Q: What does RPBE//rev-vdW-DF2 give for CCHCHCHC* → CHCHCHC* + C* on a mixed Mo/Si-terminated (110) surface of tetragonal-phase MoSi2 (remark: not checked against measurements)?
A: The reaction energy (each species adsorbed separately) is 0.25 eV.

Q: What does rev-vdW-DF2 give for the reaction H2O* → OH* + H* on Ir(111) precovered with 2.9 CH2CHCH2 per nm² (1.03 nm² cell) (remark: not checked against measurements)?
A: The reaction energy (each species adsorbed separately) is -0.05 eV.

Task: estimate the optB88-vdW//rev-vdW-DF2 result for CH3CH2I* dissociation to CH3CHI* and H* on the PhEt-covered Ru(0001) surface (1.3 PhEt/nm²) (1.59 nm² cell, PhEt: ethylbenzene) (remark: not checked against measurements; an adsorbed state may be short-lived).
Answer: reaction energy (each species adsorbed separately) 1.43 eV

Task: estimate the HSE06-D3(BJ)//r²SCAN+rVV10 result for the reaction O-Al(NMe2)2* + H2O → O-Al(NMe2)(OH)* + HNMe2 (co-reactant's ligand exchange; following O-H* + Al(NMe2)3 → O-Al(NMe2)2* + HNMe2; the grafted Al is bonded to one O and one OH of the surface) on (101) face of α-cristobalite (SiO2) bearing 4.9 single silanols (≡Si–OH) per square nanometre (computational cell spanning 1.63 nm^2) (remark: not checked against measurements).
Answer: reaction energy (from the separated reactants to the separated products, at the best site found) -0.55 eV and reaction energy (from the separated reactants to the adsorbed products, before desorption) -1.80 eV

Q: What does optB88-vdW//rev-vdW-DF2 give for the reaction MoH2Cp2* → MoHCp2* + H* on Mo(111) (remark: this method puts whole depositions too far uphill; an adsorbate's ring lies on the surface, and has nearly left its metal)?
A: The reaction energy (each species adsorbed separately) is -0.10 eV.

Q: What does r²SCAN+rVV10//rev-vdW-DF2 give for the reaction Al(CH3)3Cl* → Al(CH3)2Cl* + CH3* on Rh(100) (remark: this method puts whole depositions too far uphill)?
A: The reaction energy (each species adsorbed separately) is -1.68 eV.

Task: estimate the HSE06-D3(BJ)//r²SCAN+rVV10 result for the reaction SbCl3(g) → SbCl2* + Cl* (dissociative adsorption) at neighbouring atoms of two dimers in one row (bare Si and bare Si) on otherwise H-terminated Si(001)-(2×1) (2.36 nm² simulation cell) (remark: not checked against measurements).
Answer: reaction energy (from the separated reactants to the product) -3.30 eV

Q: What does RPBE//rev-vdW-DF2 give for the reaction RuCl* → Ru* + Cl* on Al/Ru-terminated RuAl(110) (remark: this method puts whole depositions too far uphill)?
A: The reaction energy (each species adsorbed separately) is 0.52 eV.

Task: estimate the RPBE//r²SCAN+rVV10 result for the ligand transfer F* + SiF2Cl2 → Cl* + SiF3Cl, which hands Cl to a top La atom (originally bonded to 9 F) on (0001) facet of LaF3 (in-plane supercell area: 1.33 nm2) (remark: not checked against measurements; other bonds change too).
Answer: reaction energy (from the separated reactants to the separated products) -0.41 eV, reaction energy (from the separated reactants to the adsorbed products, before desorption) -0.14 eV and desorption energy of the gaseous product -0.28 eV

Q: What does rev-vdW-DF2 give for dissociation of adsorbed N(CH3)2 into CH3NCH2* and H* on Al-terminated ZrAl3(110) (D0₂₃ structure) (remark: not checked against measurements)?
A: The reaction energy (each species adsorbed separately) is 0.98 eV.

Q: What does rev-vdW-DF2 give for the reaction Al(iPr-amd)I* → AlI* + iPr-amd* on Al/Cu-terminated η2-CuAl(001) (axes b < c < a) (iPr-amd: N,N'-diisopropylacetamidinate) (remark: this method puts whole depositions too far uphill)?
A: The reaction energy (each species adsorbed separately) is 0.21 eV.

Q: What does r²SCAN+rVV10//rev-vdW-DF2 give for H elimination from adsorbed CH4 to adsorbed CH3 on Si-terminated NbSi2(10-12) already carrying 7.8 CH3/nm² (periodic surface cell of 1.53 square nanometres) (remark: not checked against measurements; the surface itself rearranges; the layer rearranges into a higher form than its reference, and a lower one may exist; may include a further rebuilding of the surface)?
A: The reaction energy (each species adsorbed separately) is 0.47 eV.

Task: estimate the r²SCAN+rVV10//rev-vdW-DF2 result for dissociation of adsorbed Al(CH3)2F into Al(CH3)2* and F* on Al-terminated Ni2Al3(10-11) (remark: this method puts whole depositions too far uphill).
Answer: reaction energy (each species adsorbed separately) 0.04 eV

Task: estimate the RPBE//r²SCAN+rVV10 result for the reaction O-H* + O-Ta(NMe2)4* → (O)2Ta(NMe2)3* + HNMe2 (later ligand exchange; following O-H* + Ta(NMe2)5 → O-Ta(NMe2)4* + HNMe2; the grafted Ta is bonded to one O of the surface) on hexagonal La2O3(0001) hydroxylated to 10.0 OH/nm² (1.20 nm² simulation cell) (remark: not checked against measurements).
Answer: reaction energy (to the separated products) -0.20 eV, reaction energy (to the separated products, at the best site found) -1.03 eV, reaction energy (to the adsorbed products, before desorption) 0.13 eV and desorption energy of the gaseous product -0.34 eV

Q: What does rev-vdW-DF2//r²SCAN+rVV10 give for the reaction Ti(NMe2)3* → Ti(NMe2)2* + NMe2* (further dissociation; following Ti(NMe2)4 → Ti(NMe2)3* + NMe2*; the grafted Ti is bonded to three Ta of the surface) on bare Ta(110) surface (1.23 nm² simulation cell) (remark: not checked against measurements; the starting surface has a lower form)?
A: The reaction energy (to the product, at the best site found) is 0.06 eV.

Task: estimate the r²SCAN+rVV10 result for the reaction In-O + H2S → In-SH + H-O of one molecule with one In-O bond in glassy In2O3 (one representative bond of length 2.1 Å between the attacked In (bound to 5 O) and the departing O (bound to 4 In, at 99°, 106° and 126° to the bond)) (remark: this method missed its lab check on reaction energies; a learned potential made the glass; other bonds change too; the search is unsure in glasses with a metal; includes a lasting rearrangement of the glass).
Answer: reaction energy (from the free gas and the empty glass, negative if favourable) 2.67 eV